Calculated properties

Q: What does ωB97X-D3(BJ) give for the homogeneous gas-phase protolytic reaction between HfF4 and HBr producing HfBrF3 and HF?
A: The d(Hf–Br) of the new bond in the first product is 2.48 Å, the Mayer bond order of the new Hf-Br bond in the first product is 1.06, the Hirshfeld charge of Hf in the first product is 0.93 e, the r_H–F (new bond in product 2) is 0.93 Å and the H–F Mayer bond order in the second product (new bond) is 0.97.

Task: estimate the r²SCAN+rVV10 result for the removal of one surface atom as Rh(g) on initially clean Rh(100) after adsorption of 3.5 H atoms per nm² (periodic surface cell, 1.15 nm² in area) (remark: not checked against measurements; an upper bound; its electronic state is in doubt).
Answer: energy cost of removal at the easiest site found, with any ligands abstracted from the surface 6.50 eV

Task: estimate the LAK on r²SCAN geometries result for an O atom (neighbours Ga at 1.93 Å (which has 4 O), Ga at 1.95 Å (5 O), Ga at 1.95 Å (3 O), Zn at 2.37 Å (6 O); 2.67 Å from the defect) at an O vacancy (charge 0; the missing O was bonded to 3 Ga; nearest metals Ga at 1.5 Å, Ga at 1.6 Å, Ga at 2.8 Å, Ga at 3.1 Å and Ga at 3.7 Å) in amorphous Ga-Zn oxide (Ga:Zn = 5:1) (remark: such values missed their lab check; a learned potential made the glass).
Answer: nuclear quadrupole coupling constant C_Q of ¹⁷O 2.36 MHz and electric-field-gradient (EFG) asymmetry η 0.50

Q: What does r²SCAN give for Y,V-codoped polar orthorhombic HfO2 (Pca2₁) with 3.12% Y and 3.12% V on the cation sites (stress-free, one SQS (Hf30YVO64), homogeneous switching, polar layers become spacers and spacers become polar) (remark: the same calculation in r2SCAN+rVV10 missed its lab check; another path to the same state is lower; real films switch at far lower fields)?
A: The intrinsic switching field from the maximum slope of the energy path, forward is 14.7 MV/cm and the intrinsic Ec from the steepest slope of the path (backward) is 12.0 MV/cm.

Task: estimate the PBEsol result for La,P-codoped polar orthorhombic HfO2 (Pca2₁) with 3.12% La and 3.12% P on the cation sites (cell and ions relaxed to zero stress, single Hf30LaPO64 SQS cell, single-domain state, 1 along the long axis, 3 along P measured from the fluorite phase) (remark: not checked against measurements).
Answer: 33 component of the piezoelectric strain tensor d -1.4 pm/V, 31 component of the piezoelectric strain tensor d -3.7 pm/V, 32 component of the piezoelectric strain tensor d -1.8 pm/V, 15 component of the piezoelectric strain tensor d -2.0 pm/V, 24 component of the piezoelectric strain tensor d 8.5 pm/V and film piezoelectric modulus d33,f under substrate clamping, along c -3.27 pm/V

Task: estimate the r²SCAN+rVV10 result for Li and P co-doped wurtzite AlN (4.17% and 4.17% of cation sites, respectively) (0 GPa, one Al44Li2P2N48 quasirandom supercell, lowest of the unconstrained ferroelectric switching paths found, 48 formula units) (remark: not checked against measurements).
Answer: energy barrier for polarization reversal 86.2 meV per formula unit

Task: estimate the ωB97M-V//ωB97X-D3(BJ) result for the homogeneous gas-phase protolytic reaction between VOCl3 and HCOOH producing VO(HCOO)Cl2 and HCl (remark: this method missed its lab check on transition metals' reaction enthalpies).
Answer: ΔHr(T = 298 K) 19.9 kJ/mol, Gibbs free energy of the products relative to the reactants at 100 °C and 1 bar 29.1 kJ/mol, Gibbs free energy of the products relative to the reactants at 200 °C and 1 bar 31.4 kJ/mol, Gibbs free energy of the products relative to the reactants at 300 °C and 1 bar 33.7 kJ/mol and Gibbs free energy of the products relative to the reactants at 400 °C and 1 bar 35.8 kJ/mol

Q: What does HISS give for a regular C-C bond with added H and OH near the interface of SiO2 on the polar faces of 4H-SiC (model 4) (1.1 Å deep in 4H-SiC, interface 1, Si-face (0001) 4H-SiC/SiO2) (remark: one site in one model; the defect moves or rebonds away from this site; a lower structure may be missing; a nearby site is lower; a lower state of another sort isn't counted; not checked against measurements)?
A: The binding energy (positive if bound) relative to a free H atom and a free OH radical (charge +2 before and after) is 5.03 eV and the binding energy (positive if bound) relative to a free H atom and a free OH radical (Fermi level at the VBM of 4H-SiC) is 5.03 eV.